Calculated properties

Calculations on monoclinic LiGaAs2O7 [C2, #5] with HSE06 hybrid DFT yield a calculated band gap of 4.73 eV.
With GGA-PBE, we obtain for orthorhombic ordered Hf0.75Zr0.25O2 [Pmm2, #25] (-1.6% biaxial strain parallel to (001)) a longest distance from Zr to its first shell of neighbours of 2.062 Å and a strain normal to the (001) plane of 0.747 %.